## gaseous Mo(MeCp)(CO)2, name: dicarbonyl(methylcyclopentadienyl)molybdenum
B2GP-PLYP-D3(BJ)//ωB97X-D3(BJ) results
electronic energy of the quartet relative to the doublet: 0.36 eV

## Cu₂O(100) with 5.6 bridging OH per 100 Å² (model for the native oxide on copper), reaction O-H* + Ru(tmm)(CO)3 → O-Ru(CO)3(tmm·H)* (Ru(tmm)(CO)3 = tricarbonyl(trimethylenemethane)ruthenium) at a full inhibitor layer of acetylacetone (enol) (bound by Hacac + OH* → C5H7O2* + H2O; 2.8 per nm²), less one molecule per cell,, supercell area 1.43 nm², p_gas = 10 Pa
transition-state theory on rev-vdW-DF2//r2SCAN+rVV10 results
remark: not checked against measurements; with estimated vibrations
Arrhenius activation energy of the reaction from the adsorbed state (250 °C): 1.36 eV
log10 of the rate constant of the reaction from the adsorbed state in s⁻¹ (250 °C): -0.2
log10 of the reverse rate constant in s⁻¹ (250 °C): 6.7
log10 of the forward rate per site in s⁻¹, ignoring the reverse reaction (250 °C): -9.7